DFT results

compound & symmetry & theory & remark & net moment [μB per atom] \\
\hline
InFe$_{2}$Se$_{2}$ & C2/m, no. 12 & r²SCAN & - & 0.00 \\
Mg$_{3}$Se$_{5}$I$_{4}$ & C2, no. 5 & HSE06+D3 & - & 0.00 \\
Gd3GaO6 & Cmc21 & HSE06 & - & 0.00 \\
Fe$_{2}$CaO$_{4}$ & Cmmm, no. 65 & r2SCAN+U & - & 0.00 \\
K3Mo2F9 & R3m & PBE & - & 0.00 \\
PbRh$_{4}$Mn$_{2}$Ge & P4/nmm, no. 129 & r²SCAN & - & 1.12 \\
Na4TiSe4 & P-421c & HSEsol & - & 0.00 \\
alpha-PdCl$_{2}$ & Pnnm, no. 58 & r2SCAN+rVV10 & - & 0.00 \\
Co2MnS4 & Imma & PBE & - & 0.22 \\
Mn$_{2}$Mg$_{5}$O$_{8}$ & Immm, no. 71 & r²SCAN & the magnetic order is undecided & 0.00 \\
LaNaCs$_{2}$I$_{6}$ & P2$_{1}$/c, no. 14 & PBE & - & 0.00 \\
FeRaF$_{5}$ & P2$_{1}$, no. 4 & r2SCAN+U & - & 0.00 \\
PtRbCsAs$_{2}$ & Cmcm, no. 63 & r²SCAN & - & 0.00 \\
Sr$_{2}$Sb$_{2}$C$_{6}$Se$_{5}$ & R$\bar{3}$m, no. 166 & r2SCAN+rVV10 & - & 0.00 \\
UNa$_{3}$F$_{7}$ & P4$_{1}$, no. 76 & r2SCAN+U & the magnetic order is undecided & 0.18 \\
GaMn$_{6}$ScGe$_{5}$ & P$\bar{6}$m2, no. 187 & r²SCAN & - & 0.00 \\